DFT results

| Crystal | Case | Functional | Distance between Al and its nearest neighbor Se in the +3 charge state [angstrom] |
|---|---|---|---|
| rock-salt lead(II) selenide | Al in an interstitial position (Al_i) | DD-RSH-CAM | 2.41 |